{"compound": "AlIn2Si3C3N3", "space_group": "P31m", "method": "r²SCAN", "atomic volume [Å³/atom]": 11.8}